Formula	Symmetry	System	Theory	Density of states N(E) averaged over approximately E$_F$ ± 0.4 eV [states/eV per atom]
ZrNbCN	Pmm2, orthorhombic	neutral missing niobium atom (next to 4 C and 2 N), 32-atom simulation cell	LDA	0.309
LaRuIn$_5$	P4/mmm, tetragonal	neutral ruthenium self-interstitial, 28-atom simulation cell	r2SCAN	0.455
Ca$_3$Pd$_2$In$_3$Ge	P31m, trigonal	neutral indium antisite on the calcium site, 27-atom simulation cell	LDA	0.396
Ti$_6$Rh$_7$Al$_{16}$	Fm-3m, cubic	neutral interstitial magnesium atom, 29-atom simulation cell	LDA	0.508